Relaxed structures from a DFT study of SiH3SiH2 adsorbed on Si-terminated tetragonal WSi2(112) precovered with 14.5 F per nm²

They can include metastable forms and reference structures, such as a clean host or a free molecule. Learned potentials proposed many of the starting structures, and made any amorphous part.

A slab (F18H5Si62W24), relaxed in rev-vdW-DF2 with the first 48 atoms held:
109
Lattice="12.8777 0 0 -3.2607 9.6582 0 0 0 27.5" pbc="T T F"
Si 3.079 3.092 6
Si 9.518 3.092 6
Si -0.154 6.311 6
Si 6.285 6.311 6
Si 3.051 9.531 6
Si 9.49 9.531 6
Si 5.51 2.3 6.67
Si 11.949 2.3 6.67
Si 2.276 5.519 6.67
Si 8.715 5.519 6.67
Si -0.957 8.739 6.67
Si 5.482 8.739 6.67
W 1.479 1.485 7.322
W 7.918 1.485 7.322
W 4.685 4.705 7.322
W 11.124 4.705 7.322
W 1.451 7.924 7.322
W 7.89 7.924 7.322
Si 3.887 0.671 7.973
Si 10.326 0.671 7.973
Si 0.654 3.89 7.973
Si 7.093 3.89 7.973
Si 3.86 7.109 7.973
Si 10.299 7.109 7.973
Si 3.085 3.098 8.643
Si 9.524 3.098 8.643
Si -0.148 6.317 8.643
Si 6.29 6.317 8.643
Si 3.057 9.537 8.643
Si 9.496 9.537 8.643
W 5.493 2.283 9.294
W 11.932 2.283 9.294
W 2.26 5.503 9.294
W 8.699 5.503 9.294
W -0.973 8.722 9.294
W 5.465 8.722 9.294
Si 1.462 1.468 9.946
Si 7.901 1.468 9.946
Si 4.668 4.688 9.946
Si 11.107 4.688 9.946
Si 1.435 7.907 9.946
Si 7.874 7.907 9.946
Si 3.893 0.676 10.616
Si 10.332 0.676 10.616
Si 0.66 3.896 10.616
Si 7.099 3.896 10.616
Si 3.866 7.115 10.616
Si 10.304 7.115 10.616
W 3.061 3.073 11.203
W -0.186 6.308 11.195
W 6.273 6.287 11.249
W 3.05 9.509 11.231
W 9.5 3.084 11.263
W 9.479 9.515 11.255
Si 5.479 8.659 11.912
Si 5.47 2.277 11.959
Si 2.248 5.523 11.958
Si -1.009 8.773 12.021
Si 11.906 2.276 12.074
Si 8.667 5.448 12.072
Si 7.869 1.451 12.54
Si 11.154 4.748 12.548
Si 7.88 7.885 12.454
Si 1.516 1.533 12.565
Si 4.606 4.619 12.62
Si 1.428 7.874 12.717
W 3.911 7.115 13.148
W 3.966 0.707 13.195
W 10.33 0.658 13.242
W 0.701 3.976 13.186
W 10.313 7.216 13.223
W 7.11 3.88 13.282
Si -0.213 6.321 13.728
Si 3.038 3.052 13.788
Si 3.033 9.491 13.758
Si 8.922 2.478 14.442
Si 5.624 5.787 14.399
Si 8.716 8.894 14.402
Si 5.276 8.978 14.508
F -0.133 2.859 14.995
F 6.05 2.899 15.145
Si 8.127 5.222 15.106
F 9.606 5.995 15.063
F 2.809 6.342 15.1
Si -1.522 8.556 15.107
F 0.044 9.144 15.11
Si 11.349 1.894 15.191
F 10.348 3.454 15.207
Si 1.641 5.16 15.319
F 7.231 6.668 15.328
F 1.096 0.405 15.359
Si 4.971 1.645 15.376
F 8.432 2.017 15.926
F 5.185 5.354 15.895
F 8.604 8.654 16.01
F 5.281 8.746 16.104
F 5.826 0.647 16.322
F 0.59 5.965 16.262
F 2.294 4.223 16.438
F 3.959 2.213 16.476
F -1.577 7.876 16.545
F 8.146 4.713 16.613
Si 11.507 1.641 17.544
H 0.031 1.187 17.785
H 11.4 3.08 17.953
H 6.894 8.538 18.387
H 8.565 0.762 18.451
Si 9.959 0.318 18.712
H 10.302 0.555 20.147

A slab (F18H5Si62W24), relaxed in rev-vdW-DF2 with the first 48 atoms held:
109
Lattice="12.8777 0 0 -3.2607 9.6582 0 0 0 27.5" pbc="T T F"
Si 3.079 3.092 6
Si 9.518 3.092 6
Si -0.154 6.311 6
Si 6.285 6.311 6
Si 3.051 9.531 6
Si 9.49 9.531 6
Si 5.51 2.3 6.67
Si 11.949 2.3 6.67
Si 2.276 5.519 6.67
Si 8.715 5.519 6.67
Si -0.957 8.739 6.67
Si 5.482 8.739 6.67
W 1.479 1.485 7.322
W 7.918 1.485 7.322
W 4.685 4.705 7.322
W 11.124 4.705 7.322
W 1.451 7.924 7.322
W 7.89 7.924 7.322
Si 3.887 0.671 7.973
Si 10.326 0.671 7.973
Si 0.654 3.89 7.973
Si 7.093 3.89 7.973
Si 3.86 7.109 7.973
Si 10.299 7.109 7.973
Si 3.085 3.098 8.643
Si 9.524 3.098 8.643
Si -0.148 6.317 8.643
Si 6.29 6.317 8.643
Si 3.057 9.537 8.643
Si 9.496 9.537 8.643
W 5.493 2.283 9.294
W 11.932 2.283 9.294
W 2.26 5.503 9.294
W 8.699 5.503 9.294
W -0.973 8.722 9.294
W 5.465 8.722 9.294
Si 1.462 1.468 9.946
Si 7.901 1.468 9.946
Si 4.668 4.688 9.946
Si 11.107 4.688 9.946
Si 1.435 7.907 9.946
Si 7.874 7.907 9.946
Si 3.893 0.676 10.616
Si 10.332 0.676 10.616
Si 0.66 3.896 10.616
Si 7.099 3.896 10.616
Si 3.866 7.115 10.616
Si 10.304 7.115 10.616
W 9.501 3.081 11.239
W -0.152 6.313 11.221
W 6.269 6.301 11.248
W 3.052 9.518 11.227
W 9.471 9.525 11.237
W 3.08 3.092 11.262
Si 5.504 2.182 11.987
Si 2.2 5.545 11.981
Si -0.986 8.685 11.955
Si 5.425 8.663 11.989
Si 11.891 2.283 12.066
Si 8.678 5.475 12.066
Si 1.479 1.505 12.517
Si 7.925 1.484 12.452
Si 4.667 4.703 12.489
Si 11.159 4.751 12.532
Si 7.914 7.936 12.51
Si 1.5 7.972 12.495
W 3.808 0.666 13.164
W 0.694 3.958 13.151
W 10.34 7.166 13.199
W 10.306 0.683 13.26
W 7.085 3.881 13.251
W 3.885 7.064 13.279
Si 2.969 2.977 13.856
Si -0.485 5.982 14.349
Si 8.939 9.027 14.427
Si 8.729 2.407 14.492
Si 5.254 2.76 14.507
Si 5.574 5.716 14.545
Si 2.446 5.298 14.642
Si 5.532 8.836 14.611
Si -1.204 8.929 14.55
F 0.66 7.107 14.939
F 0.676 0.492 14.97
F -0.119 2.924 15.001
F 9.508 6.067 15.016
F 1.624 9.521 14.966
Si 11.308 2.07 15.067
Si 8.122 5.151 15.077
Si 2.873 8.394 15.085
F 10.385 3.492 15.243
F 7.214 0.087 15.279
F 7.124 6.572 15.276
F -0.954 5.513 15.829
F 8.684 8.534 15.941
F 8.45 2.077 16.046
F 5.326 2.272 16.035
F 5.2 5.231 16.059
F -0.882 8.79 16.122
F 5.823 8.466 16.154
F 11.4 1.603 16.585
F 8.175 4.727 16.606
F 2.677 8.002 16.617
H 2.954 3.281 16.847
Si 2.318 4.641 16.947
H 0.862 4.402 17.176
H 4.52 6.55 18.338
Si 3.251 5.879 18.72
H 2.244 6.867 19.193
H 3.509 4.877 19.797

A slab (F18H5Si62W24), relaxed in rev-vdW-DF2 with the first 48 atoms held:
109
Lattice="12.8777 0 0 -3.2607 9.6582 0 0 0 27.5" pbc="T T F"
Si 3.079 3.092 6
Si 9.518 3.092 6
Si -0.154 6.311 6
Si 6.285 6.311 6
Si 3.051 9.531 6
Si 9.49 9.531 6
Si 5.51 2.3 6.67
Si 11.949 2.3 6.67
Si 2.276 5.519 6.67
Si 8.715 5.519 6.67
Si -0.957 8.739 6.67
Si 5.482 8.739 6.67
W 1.479 1.485 7.322
W 7.918 1.485 7.322
W 4.685 4.705 7.322
W 11.124 4.705 7.322
W 1.451 7.924 7.322
W 7.89 7.924 7.322
Si 3.887 0.671 7.973
Si 10.326 0.671 7.973
Si 0.654 3.89 7.973
Si 7.093 3.89 7.973
Si 3.86 7.109 7.973
Si 10.299 7.109 7.973
Si 3.085 3.098 8.643
Si 9.524 3.098 8.643
Si -0.148 6.317 8.643
Si 6.29 6.317 8.643
Si 3.057 9.537 8.643
Si 9.496 9.537 8.643
W 5.493 2.283 9.294
W 11.932 2.283 9.294
W 2.26 5.503 9.294
W 8.699 5.503 9.294
W -0.973 8.722 9.294
W 5.465 8.722 9.294
Si 1.462 1.468 9.946
Si 7.901 1.468 9.946
Si 4.668 4.688 9.946
Si 11.107 4.688 9.946
Si 1.435 7.907 9.946
Si 7.874 7.907 9.946
Si 3.893 0.676 10.616
Si 10.332 0.676 10.616
Si 0.66 3.896 10.616
Si 7.099 3.896 10.616
Si 3.866 7.115 10.616
Si 10.304 7.115 10.616
W 3.079 3.079 11.227
W 9.506 3.081 11.23
W 6.264 6.295 11.238
W 3.037 9.532 11.214
W 9.479 9.51 11.249
W -0.157 6.327 11.266
Si 2.255 5.493 11.947
Si 5.487 2.22 11.973
Si 11.928 2.234 12.048
Si 8.671 5.454 12.049
Si 5.37 8.714 12.005
Si -0.997 8.756 12.041
Si 7.917 1.498 12.434
Si 1.536 1.526 12.539
Si 11.092 4.672 12.483
Si 7.873 7.866 12.51
Si 1.491 7.968 12.546
Si 4.688 4.719 12.584
W 0.71 3.912 13.136
W 3.931 0.702 13.228
W 10.315 0.691 13.234
W 7.1 3.88 13.244
W 3.863 7.033 13.161
W 10.328 7.178 13.238
Si -0.354 6.007 13.778
Si 2.764 2.818 14.285
Si 5.951 5.952 14.373
Si 8.873 8.947 14.435
Si 5.195 2.807 14.535
Si 2.654 5.207 14.535
Si 6.031 8.357 14.456
Si 8.71 2.152 14.55
Si 11.595 1.76 15.043
F -0.324 3.136 14.995
F 9.303 6.264 15.006
F 3.058 8.054 14.982
Si 2.264 9.551 15.045
Si 8.547 4.76 15.091
F -0.576 9.636 15.069
F 6.943 0.669 15.195
F 0.187 0.754 15.216
F 10.054 4.043 15.229
Si -1.22 8.113 15.159
F 0.273 7.371 15.445
F 2.327 2.421 15.816
F 5.577 5.692 15.943
F 8.428 8.466 15.923
F 5.583 8.556 15.992
F 5.254 2.687 16.146
F 8.609 2.116 16.154
F 1.709 9.456 16.535
F 11.23 1.793 16.586
F 8.076 4.844 16.605
F -1.804 8.062 16.634
H -0.683 5.177 16.817
Si 2.521 5.369 16.923
H 2.866 6.781 17.261
H 3.574 4.452 17.444
Si 0.401 4.781 17.767
H 0.339 3.312 17.994
H 0.198 5.516 19.05

A slab (F18Si60W24), relaxed in rev-vdW-DF2 with the first 48 atoms held:
102
Lattice="12.8777 0 0 -3.2607 9.6582 0 0 0 27.5" pbc="T T F"
Si 3.079 3.092 6
Si 9.518 3.092 6
Si -0.154 6.311 6
Si 6.285 6.311 6
Si 3.051 9.531 6
Si 9.49 9.531 6
Si 5.51 2.3 6.67
Si 11.949 2.3 6.67
Si 2.276 5.519 6.67
Si 8.715 5.519 6.67
Si -0.957 8.739 6.67
Si 5.482 8.739 6.67
W 1.479 1.485 7.322
W 7.918 1.485 7.322
W 4.685 4.705 7.322
W 11.124 4.705 7.322
W 1.451 7.924 7.322
W 7.89 7.924 7.322
Si 3.887 0.671 7.973
Si 10.326 0.671 7.973
Si 0.654 3.89 7.973
Si 7.093 3.89 7.973
Si 3.86 7.109 7.973
Si 10.299 7.109 7.973
Si 3.085 3.098 8.643
Si 9.524 3.098 8.643
Si -0.148 6.317 8.643
Si 6.29 6.317 8.643
Si 3.057 9.537 8.643
Si 9.496 9.537 8.643
W 5.493 2.283 9.294
W 11.932 2.283 9.294
W 2.26 5.503 9.294
W 8.699 5.503 9.294
W -0.973 8.722 9.294
W 5.465 8.722 9.294
Si 1.462 1.468 9.946
Si 7.901 1.468 9.946
Si 4.668 4.688 9.946
Si 11.107 4.688 9.946
Si 1.435 7.907 9.946
Si 7.874 7.907 9.946
Si 3.893 0.676 10.616
Si 10.332 0.676 10.616
Si 0.66 3.896 10.616
Si 7.099 3.896 10.616
Si 3.866 7.115 10.616
Si 10.304 7.115 10.616
W 9.502 3.082 11.246
W -0.15 6.309 11.231
W 3.053 9.514 11.233
W 9.468 9.524 11.242
W 3.075 3.093 11.279
W 6.263 6.301 11.256
Si 2.202 5.55 11.873
Si 5.502 2.175 12
Si 11.886 2.272 12.037
Si -0.994 8.681 11.954
Si 5.428 8.672 11.969
Si 8.673 5.474 12.068
Si 1.473 1.495 12.521
Si 7.921 1.484 12.453
Si 4.685 4.692 12.491
Si 11.155 4.755 12.541
Si 7.909 7.932 12.514
Si 1.485 7.974 12.496
W 3.803 0.652 13.167
W 0.695 3.952 13.19
W 10.334 7.164 13.204
W 10.301 0.682 13.264
W 7.084 3.882 13.265
W 3.891 7.076 13.29
Si 2.991 2.933 13.881
Si 2.426 5.343 14.285
Si -0.52 5.992 14.365
Si 8.937 9.027 14.426
Si 8.723 2.4 14.495
Si 5.264 2.779 14.539
Si 5.581 5.721 14.56
Si 5.544 8.838 14.625
Si -1.205 8.928 14.556
F 0.637 7.109 14.92
F 0.669 0.491 14.972
F -0.132 2.917 14.988
F 9.5 6.07 15.034
F 1.623 9.51 14.987
Si 11.291 2.059 15.074
Si 8.125 5.139 15.095
Si 2.88 8.4 15.114
F 10.382 3.489 15.25
F 7.211 0.084 15.324
F 7.103 6.549 15.32
F -0.91 5.473 15.847
F 8.678 8.529 15.937
F 8.451 2.071 16.05
F 5.102 5.251 16.044
F 5.319 2.272 16.06
F -0.897 8.781 16.128
F 5.843 8.475 16.164
F 11.399 1.598 16.59
F 8.182 4.707 16.62
F 2.689 7.927 16.616
